DFT results

formula; space group; case; method; remark; activation energy of diffusion at a fixed vacancy concentration [eV]
Ti2AlC; P63/mmc; vacancy-mediated cadmium diffusion, on Al's site, paired with a vacancy of Al; RPBE on r²SCAN geometries; the same calculation in r2SCAN missed its lab check; 0.68